[one-shot HSE06 on r2SCAN+rVV10 orbitals and geometries] freestanding (100)-oriented antipolar Pbca Hf₀.₅Zr₀.₅O₂ thin film with a thickness of 6 cation layers, indices based on a 10.0 × 5.2 × 5.1 Å unit cell, alternating Hf/Zr layers, 1 substitution(s) of 2 Cl for one O per 27 Å² on each side (remark: not checked against measurements; the k-mesh can miss a band edge): electron affinity from the bulk CBM, averaged over both surfaces = 4.04 eV
[HSE06 on r2SCAN+rVV10 geometries] isolated slab with 8 metal-atom layers built from bulk non-polar Pbcn ZrO₂ in the (011) orientation, hkl relative to a 5.0 Å × 5.6 Å × 5.2 Å cell, unpassivated (remark: not checked against measurements; the Pbcn crystal isn't quite a minimum; it may have no barrier to the lower form; only metastable; the k-mesh can miss a band edge): electron affinity from the bulk CBM, averaged over both surfaces = 0.80 eV
[HSE06 on r2SCAN+rVV10 geometries] substrate-free HfO₂ film with a thickness of 8 cation layers, cut parallel to the (011) plane of the polar Pca21 crystal, 37 Å² surface cell with 1 × (3 O removed, 2 N substituted in) on each side, polar along [001] (remark: not checked against measurements; the k-mesh can miss a band edge): electron affinity of the P+ face measured from the bulk EC = 0.99 eV, bulk-based EA of the negatively polarized surface = 1.74 eV
[one-shot HSE06 on r2SCAN+rVV10 orbitals and geometries] a free-standing (101) film of 4 cation layers cut from anatase (I41/amd) TiO2, 2×1 cell, with 1 × (3 O replaced by 2 N) on each face per 39 Å² cell (remark: not checked against measurements; one-shot gaps come out too wide in this compound; the k-mesh can miss a band edge): mean electron affinity of the two faces = 3.16 eV, calculated energy gap (counting any surface states) = 3.67 eV
[one-shot HSE06 on r2SCAN+rVV10 orbitals and geometries] 6-cation-layer CeO₂(111) slab (fluorite, Fm-3m) in vacuum, 1 × 2 lateral supercell, no passivation, Y_Ce ×2 and V_O ×1 per 102 Å² cell, dopants in the mid-slab layers (remark: not checked against measurements; one-shot gaps come out too wide in this compound; the k-mesh can miss a band edge): electron affinity of the surface with the higher vacuum level = 2.81 eV, electron affinity χ at the face with the lower vacuum level = 2.69 eV, calculated energy gap (counting any surface states) = 4.36 eV
[r2SCAN+rVV10] freestanding (001)-oriented film of GeO₂ in the α-PbO₂ structure (Pbcn, 6 cation layers thick), hkl for a 4.3 × 5.3 × 4.8 Å cell, 2×1 in-plane cell, +2 HF per face per 46 Å² (remark: not checked against measurements; sensitive to the arrangement of H; the k-mesh can miss a band edge): electron affinity from the bulk CBM, averaged over both surfaces = 5.83 eV
[one-shot HSE06 on r2SCAN+rVV10 orbitals and geometries] isolated (011̄1)-oriented La₂O₃ film with 6 cation layers, taken from the hexagonal P-3m1 structure, hkl for a 3.9 × 3.9 × 6.1 Å cell, 2×1 in-plane cell, +8 H₂O per face per 55 Å² (remark: not checked against measurements; some molecules are loosely bound and turn easily; sensitive to the arrangement of H; the k-mesh can miss a band edge): electron affinity from the bulk CBM, averaged over both surfaces = 0.39 eV